## α-quartz silica, Br_O defect, charge +1, atom: O with 2 Si at 1.58 to 1.65 Å, 3.2 Å from the defect
HSE06 ΔSCF on r2SCAN geometries results
remark: such values missed their lab check
core-level O 1s binding-energy shift (relative to the perfect crystal): 1.36 eV

## bare (0001)-oriented cobalt surface, O atom (in C8H10O2Ru; bonded to C, and to Co of the surface; one of 2 alike) of the adsorbed product of the step Ru(dmbd)(CO)3 → Ru(dmbd)(CO)2* + CO* (dmbd = 2,3-dimethylbutadiene), adsorbed at a surface density of 1.19 × 10¹⁴ per cm²
r2SCAN ΔSCF on r2SCAN+rVV10 geometries results
remark: not checked against measurements; the product may have lower forms
core-level O 1s binding-energy shift (relative to O bonded to C in gaseous Ru(dmbd)(CO)3, after adding the adsorbate-free surface's work function): -3.33 eV
initial-state part of the O 1s shift (relative to O bonded to C in gaseous Ru(dmbd)(CO)3, after adding the adsorbate-free surface's work function): -0.24 eV
final-state (screening) part of the O 1s shift (relative to O bonded to C in gaseous Ru(dmbd)(CO)3, after adding the adsorbate-free surface's work function): -3.09 eV